First-principles data

reaction Ir(Me-amd)(CO)2* → Ir(CO)2* + Me-amd* on Ir(111) precovered with 6.2 CH3 per nm², 1.61 nm² cell, Me-amd: N,N'-dimethylacetamidinate; harmonic transition-state theory on rev-vdW-DF2 (remark: this method missed its lab check on clean surfaces' barriers; a lower path may have been missed; the saddle is mainly another motion than the bond's breaking; may be too fast, as any rise to the separated fragments isn't counted); log10 k$_f$(200 °C) in s⁻¹: -1.2; log10 k$_f$(300 °C) in s⁻¹: 1.0; log10 k$_f$(400 °C) in s⁻¹: 2.6; decadic logarithm of the reactive sticking coefficient at 300 °C in the absence of blocking by the layer: -4.9
N,N'-dimethylacetamidinate detachment from adsorbed Al(Me-amd)(C$_2$H$_5$)$_2$ on aluminum-terminated Ni$_2$Al$_3$(10-11), leaving Al(C$_2$H$_5$)$_2$* and Me-amd*, Me-amd: N,N'-dimethylacetamidinate; harmonic transition-state theory on rev-vdW-DF2 (remark: this method missed its lab check on barriers); log10 k$_f$(200 °C) in s⁻¹: 4.7; log10 k$_f$(300 °C) in s⁻¹: 6.3; log10 k$_f$(400 °C) in s⁻¹: 7.5; log10(k$_{rev}$/s⁻¹) at 300 °C, per site at unit coverages: 2.3; log10 of the reaction probability per gas-surface collision at 300 °C: 0.0
the reaction Ru(PhEt)(chd)* → Ru(cyclo[C(CH2CH2)CHCHCHCHCH])(chd)* + H* on Ru(10-15) precovered with 5.9 NH per nm², 1.69 nm² cell, PhEt: ethylbenzene, chd: 1,3-cyclohexadiene; harmonic transition-state theory on rev-vdW-DF2 (remark: this method missed its lab check on clean surfaces' barriers; a bond is so stretched that an adsorbate may be little more than its pieces; the layer rearranges into a higher form than its reference, and a lower one may exist; an adsorbate's ring lies on the surface, and has nearly left its metal; it may split as it lands; the search may have missed a lower arrangement of the layer; may be too fast, as any rise to the separated fragments isn't counted); log10 k$_f$(200 °C) in s⁻¹: 4.1; log10 k$_f$(300 °C) in s⁻¹: 5.6; log10 k$_f$(400 °C) in s⁻¹: 6.6
Al(CH$_3$)Br* dissociation to Al(CH$_3$)* + Br* on the (110) face of Al-terminated D0₂₃ (ZrAl3-type) ZrAl$_3$; harmonic transition-state theory on r2SCAN+rVV10//rev-vdW-DF2 (remark: the same calculation in rev-vdW-DF2 missed its lab check on barriers); log10 k$_f$(200 °C) in s⁻¹: 11.6; log10 k$_f$(300 °C) in s⁻¹: 11.7; log10 k$_f$(400 °C) in s⁻¹: 11.8; log10(k$_{rev}$/s⁻¹) at 300 °C, per site at unit coverages: 10.1
surface dissociation step Hf(NH$_2$)I$_4$* + * → Hf(NH$_2$)I$_3$* + I* on Hf/N-terminated HfN(100); harmonic transition-state theory on rev-vdW-DF2 (remark: this method missed its lab check on barriers); log10 k$_f$(200 °C) in s⁻¹: 9.5; log10 k$_f$(300 °C) in s⁻¹: 10.1; log10 k$_f$(400 °C) in s⁻¹: 10.4; log10(k$_{rev}$/s⁻¹) at 300 °C, per site at unit coverages: 2.2
the reaction H2* → 2 H* on Rh(211) precovered with 2.2 (EtCp) per nm², 1.78 nm² cell; harmonic transition-state theory on RPBE//rev-vdW-DF2 (remark: it may split as it lands; the layer rearranges into a higher form than its reference, and a lower one may exist; the search may have missed a lower arrangement of the layer); log10 k$_f$(200 °C) in s⁻¹: 9.6; log10 k$_f$(300 °C) in s⁻¹: 10.0; log10 k$_f$(400 °C) in s⁻¹: 10.2
the reaction CH3OH* → CH2OH* + H* on Mo(321) precovered with 3.6 N(CH3)2 per nm², 1.11 nm² cell; harmonic transition-state theory on optB88-vdW//rev-vdW-DF2 (remark: the same calculation in rev-vdW-DF2 missed its lab check on clean surfaces' barriers); log10 k$_f$(200 °C) in s⁻¹: 4.4; log10 k$_f$(300 °C) in s⁻¹: 5.8; log10 k$_f$(400 °C) in s⁻¹: 6.8; log10(k$_{rev}$/s⁻¹) at 300 °C, per site at unit coverages: 4.1; decadic logarithm of the reactive sticking coefficient at 300 °C in the absence of blocking by the layer: -7.8
reaction cyclo[C(CH)CCHCHCH]* → cyclo[CCCHCHCH]* + CH* on Si-terminated ZrSi2(021) (axes c < a < b); harmonic transition-state theory on RPBE//rev-vdW-DF2 (remark: a much lower path may exist); log10 k$_f$(200 °C) in s⁻¹: -6.8; log10 k$_f$(300 °C) in s⁻¹: -3.2; log10 k$_f$(400 °C) in s⁻¹: -0.7; log10(k$_{rev}$/s⁻¹) at 300 °C, per site at unit coverages: -3.3